Calculated properties

LiPbSeI (R3m); PBEsol; cell volume per atom: 27.6 Å3/atom